crystal	symmetry	system	functional	remark	result
CuRh$_{5}$	P4/mmm	(101) surface, 10.4 Å thick film	SOGGA	-	vacuum work function 4.71 eV
In$_{4}$IrRh$_{2}$Sr	C2/m	-	PET-OMat-S (machine-learned potential)	-	atomic volume 22.0 Å3/atom
Zr4CuP	P4/mcc	S substituting for P, 1 in 4	DFT-r2SCAN	-	D(E) averaged from about 0.4 eV below to about 0.4 eV above E$_{F}$ 0.810 states/eV per atom
Li$_{3}$Nb$_{4}$O$_{12}$Sr	Im-3	point defect N$_\text{O}$, sublattice concentration 1/24	DFT-PBEsol	-	D(E) averaged from about 0.4 eV below to about 0.4 eV above E$_{F}$ 0.108 states/eV per atom
AlNb$_{2}$O$_{8}$V	Cm	-	DFT-r2SCAN	doubtful	hole conductivity effective mass (directional harmonic mean) 3.988 m_e
Fe$_{2}$Si	P-3m1	point defect Cu$_\text{Fe}$ (next to 3 Fe and 5 Si), sublattice concentration 1/24	DFT-PBEsol	-	substitution energy 1.23 eV
YSc2In3N6	P4/mmm	neutral In vacancy (site 2 of 2), 48-atom cell, from the pure elements	r²SCAN+D3(BJ)	-	ΔE$_{f}$ 5.05 eV
CN$_{2}$Nb$_{2}$Ta	P3m1	point defect Se$_\text{C}$ (site 1 of 2), sublattice concentration 1/8	optB88-vdW	doubtful: it includes the strain energy of another functional's geometry	substitution energy 4.65 eV